Simulation summary

[r2SCAN] Mo (molybdenum) (Im-3m), Br trapped at a vacancy, Br in 14-fold Mo coordination: d_min(Br-Mo) = 2.75 Å, Br–vacancy distance (vacancy on the nearest ideal Mo site) = 0.00 Å